GeP2Se6 [R3, No. 146], at 600 K | r2SCAN+rVV10 | median mean free path (MFP) of heat-conducting phonons 24 nm | median v_g (heat carriers) 2.0 km s⁻¹ | median relaxation time τ of the heat carriers 9.3 ps
Sr2YCu2MnO7 [Ima2] | r2SCAN+U and PBEsol+U (remark: signs depend on the cell's orientation) | piezoelectric stress coefficient e15 -0.12 C/m2 | piezoelectric stress coefficient e24 -0.11 C/m2 | piezoelectric stress coefficient e31 -0.40 C/m2 | piezoelectric stress coefficient e32 0.10 C/m2 | piezoelectric stress coefficient e33 0.05 C/m2
HfZrTiPd4As4 [Pm, No. 6] | DFT (r2SCAN) | lattice vibrational free energy at 50 K 28 meV atom⁻¹ | lattice vibrational free energy at 100 K 24 meV atom⁻¹ | lattice vibrational free energy at 200 K 4 meV atom⁻¹ | lattice vibrational free energy at 298 K -27 meV atom⁻¹ | lattice vibrational free energy at 600 K -166 meV atom⁻¹ | lattice vibrational free energy at 1000 K -409 meV atom⁻¹
YAgSn2Se4 [P2/m], holes | HSE06 with spin–orbit coupling | absolute Seebeck coefficient S(T = 900 K) at doping level N = 1e+18 cm⁻³ 498 μV/K | absolute Seebeck coefficient S(T = 900 K) at doping level N = 1e+19 cm⁻³ 477 μV/K | absolute Seebeck coefficient S(T = 900 K) at doping level N = 1e+20 cm⁻³ 284 μV/K | absolute Seebeck coefficient S(T = 900 K) at doping level N = 1e+21 cm⁻³ 106 μV/K
Sc4V2O9 [P-3c1] | r2SCAN+U | average Sc vibrational frequency ω_av 280 1/cm | average V vibrational frequency ω_av 280 1/cm | average O vibrational frequency ω_av 415 1/cm
BaLa2F8 [C2/m, No. 12] | DFT (r2SCAN) (remark: has imaginary modes) | most negative vibrational frequency of the lattice -47 1/cm | max. phonon frequency 462 1/cm | ω_LO,max at Γ 462 1/cm
Y6WO12 [R-3, No. 148], conduction electrons | HSE06 with spin–orbit coupling (remark: The electrons are so heavy that they may hop rather than move in bands, which the calculation assumes) | absolute Seebeck coefficient S(T = 300 K) at doping level N = 1e+18 cm⁻³ -746 μV/K | absolute Seebeck coefficient S(T = 300 K) at doping level N = 1e+19 cm⁻³ -548 μV/K | absolute Seebeck coefficient S(T = 300 K) at doping level N = 1e+20 cm⁻³ -348 μV/K | absolute Seebeck coefficient S(T = 300 K) at doping level N = 1e+21 cm⁻³ -141 μV/K
SrGeS2 [Pm, No. 6] | DFT (r2SCAN) | elastic modulus c46 -1.4 GPa
Nowotny–Juza LiMgAs, conduction electrons | r2SCAN with spin–orbit coupling | absolute Seebeck coefficient S(T = 300 K) at doping level N = 1e+18 cm⁻³ -442 μV/K | absolute Seebeck coefficient S(T = 300 K) at doping level N = 1e+19 cm⁻³ -249 μV/K | absolute Seebeck coefficient S(T = 300 K) at doping level N = 1e+20 cm⁻³ -89 μV/K | absolute Seebeck coefficient S(T = 300 K) at doping level N = 1e+21 cm⁻³ -22 μV/K
BaCrF5 [P212121, No. 19] | r2SCAN+U | lattice vibrational free energy at 50 K 51 meV atom⁻¹ | lattice vibrational free energy at 100 K 48 meV atom⁻¹ | lattice vibrational free energy at 200 K 35 meV atom⁻¹ | lattice vibrational free energy at 298 K 13 meV atom⁻¹ | lattice vibrational free energy at 600 K -94 meV atom⁻¹ | lattice vibrational free energy at 1000 K -293 meV atom⁻¹
Al2TeS2 [I41md] | r2SCAN+rVV10 | cell volume per atom 25 Å³ per atom
CdGa4P4S [R3m, No. 160] | DFT (r2SCAN) | ordinary index of refraction n_o (E ⊥ c) 2.938 | n_c 2.934